DFT results

Sr2AlAsO6 (Fm-3m, #225), +2% uniaxial strain along [111] by r2SCAN+D3(BJ)-ATM → static k value 18.0
NaAlPH (P63mc), at 2.5 GPa by DFT-PBEsol → static k value 9.5
magnesium zinc tin oxide (Mg3Zn3SnO8) (C2/m, #12) by DFT-PBEsol → static k value 15.5
SrBi2O6 (P-31m) by SG4 → static k value 11.7